Calculated properties

[DFT (r2SCAN)] Si₅C₄Ge in Cm, no. 8, phosphorus replacing silicon (P_Si) (next to 3 C), 1-in-15 replacement: density of states within about 0.4 eV of the Fermi level = 0.088 states/eV per atom